Q: What does r2SCAN meta-GGA give for AlAs (space group F-43m) (in tension along [211], other stresses relaxed)?
A: The true tensile stress (at 15% tensile strain) is 14.4 GPa, the true tensile stress (at 17.5% tensile strain) is 15.4 GPa, the true tensile stress (at 20% tensile strain) is 15.7 GPa and the true tensile stress (at 22.5% tensile strain) is 15.2 GPa.

Task: estimate the r2SCAN+rVV10 result for the reaction Si-O + H2 → Si-H + H-O of one molecule with one Si-O bond in amorphous SiOₓ with x = 1.5 (modelled as Si44O66) (at one 1.62 Å bond picked as typical, with the attacked Si bonded to 3 O and 1 Si, and the leaving O to 2 Si at an angle of 148° to the bond, at the transition state) (remark: the glass is a bond-switching model).
Answer: Bader charge of the attacked Si 2.50 e, Bader charge of the leaving O -1.52 e, Bader charge of the molecule's attacking H -0.54 e and Bader charge of the transferred H 0.47 e

Task: estimate the RPBE result for F₂/(2×1)-O/W(110) with half a monolayer of threefold-site O (coverage 0.88 per nm², reacted: split into 2 × F (on W), 1 F-F bond opened).
Answer: shortest bond from adsorbate F to surface W 2.10 Å

Q: What does PBEsol on HSE06 geometries give for the point defect Os_Si in 4H-silicon carbide (4H polytype, charge +2, spin 1, on the quasi-cubic site of Si, about C3v symmetry, nucleus: Os with 4 C at 1.94 Å, part of the defect and with the most spin) (remark: transition-metal guests' couplings missed their lab check; the orbital term is left out, and may be large; the isotropic part lacks core polarization)?
A: The axial ¹⁸⁹Os hyperfine coupling b (A∥ = a + 2b) is 4.31 MHz.